Calculated properties

Formula, System, Theory, Remark, Shortest center-to-ligand Ta-O distance [Å], Maximum Ta–O distance (central atom to ligand) [Å], O-Ta-O bond angle (min.) [deg], ∠(O–Ta–O)_max [deg]
gaseous TaO(OMe)3⁻, "doublet, anion of: trimethoxooxotantalum", ωB97X-D3(BJ), the ion is at best metastable, 1.761, 2.000, 89, 149